First-principles data

The reaction O-H* + Hf(NMe2)4 → O-Hf(NMe2)3* + HNMe2 (Hf(NMe2)4 = tetrakis(dimethylamido)hafnium) at a full inhibitor layer of ethanol (bound by EtOH + OH* → C2H5O* + H2O; 4.5 per nm²), less one molecule per cell, on hydroxylated m-ZrO2(-111) surface (4.5 bridging OH/nm²) (1.33 nm² supercell, gas pressure 10 Pa) was studied in transition-state theory on rev-vdW-DF2//r2SCAN+rVV10 (remark: not checked against measurements; with estimated vibrations), where its log₁₀ of the net reaction rate per surface site (s⁻¹) at 150 °C, side reactions ignored equals 1.9, its log₁₀ of the net reaction rate per surface site (s⁻¹) at 250 °C, side reactions ignored equals 0.4 and its log₁₀ of the net reaction rate per surface site (s⁻¹) at 350 °C, side reactions ignored equals -0.6.

A vacancy of O in Si2N2O (Cmc21) (net spin 0 μB at charge 0 and 1 μB at charge -1) was studied in DD-r2SCAN (remark: from an extrapolated curve; such barriers missed their lab check, and real ones can be far lower), where its electron capture barrier Eb (classical, CCD, initial charge state q = 0) equals 0.04 eV.

The ligand transfer O* + NbCl5 → O-NbCl4* + Cl*, which hands Cl to a top Mo atom (originally bonded to 6 O) on bare alpha-MoO3(010) (1.29 nm² slab cell) was studied in HSE06-D3(BJ)//r2SCAN+rVV10 (remark: not checked against measurements; other bonds change too; the slab may be too thin), where its best-site reaction energy, ΔEr, with the separated reactants as the zero of energy equals -0.21 eV.

gaseous GeF3Cl⁻ (doublet, anion of: chlorotrifluorogermane) was studied in ωB97X-D3(BJ), where its highest Hirshfeld atomic spin density on any F atom equals 0.13 and its Hirshfeld spin population on the Cl atom equals 0.27.